- Mo2WNbS8 (space group Cm), -2.4% uniaxial deformation along [010]: PBE+D3(BJ) (remark: doubtful: the average over energy may be far from the value at the Fermi level itself, and can even change the other way) electronic DOS in a window of about ±0.4 eV centered on the Fermi energy 0.245 states/eV per atom
- Mo2HfN3 (space group P63/mmc): PBEsol electronic DOS in a window of about ±0.4 eV centered on the Fermi energy 0.349 states/eV per atom
- ReMo2TiTe8 (space group P-6m2), under an applied pressure of 4 GPa: rev-vdW-DF2 electronic DOS in a window of about ±0.4 eV centered on the Fermi energy 0.467 states/eV per atom
- ordered Hf0.5Zr0.5N (space group P3m1): PBE electronic DOS in a window of about ±0.4 eV centered on the Fermi energy 0.327 states/eV per atom
- As2AlB3N6 (space group P3m1), at 8 GPa: GFN1-xTB (tight binding) electronic DOS in a window of about ±0.4 eV centered on the Fermi energy 0.228 states/eV per atom
- ordered NbTi3Si3.5Ge0.5 (space group Pmmm), [100]–[010] shear strain: +2.25%: LDA electronic DOS in a window of about ±0.4 eV centered on the Fermi energy 0.618 states/eV per atom
- Ni9PtFe2 (space group P4/mmm), -1% uniaxial deformation along [100]: PBE electronic DOS in a window of about ±0.4 eV centered on the Fermi energy 1.091 states/eV per atom, degree of spin polarisation around EF -54.31 %, maximum local spin moment 2.892 Bohr magnetons, energy relative to the unstrained structure 0.562 meV atom⁻¹, σ (uniaxial, tension positive) -1.493 GPa
- TiRuO4 (space group P-421m), -1% biaxial strain in the (100) plane: r2SCAN electronic DOS in a window of about ±0.4 eV centered on the Fermi energy 0.475 states/eV per atom, energy relative to the unstrained structure 1.543 meV atom⁻¹, ⟨σ∥⟩ (tension positive) -2.216 GPa